First-principles data

## hydroxylated w-ZnO(0001) with a bridging OH coverage of 5.6 nm⁻², surface Zn atom (bonded to 4 O; 1.2 Å below the adsorbate-free surface's top heavy atom; one of 2 alike) beside the adsorbed product of the step OH* + aniline → NHPh* + H2O, coverage = 0.92/nm2
r2SCAN ΔSCF on r2SCAN+rVV10 geometries results
remark: the slab has an unscreened polarization field; the slab's own field lowers the top's lines by roughly 0.2 eV against the substrate's; its calibration, in a metal, may not carry over; the product may have lower forms
Zn 2p3/2 BE (vs. E_vac of the adsorbate-free surface, one-point calibration to experiment): 1024.37 eV

## bare non-crystalline InGaZnO4, surface Zn atom (bonded to 3 O; 3.0 Å below the surface's top heavy atom)
HSE06 ΔSCF on r2SCAN+rVV10 geometries results
remark: its lab check passed, but had no case like this; one small patch, and a learned potential made the glass; its calibration, in a metal, may not carry over
Zn 2p3/2 XPS binding energy on the vacuum scale with single-line experimental calibration: 1027.62 eV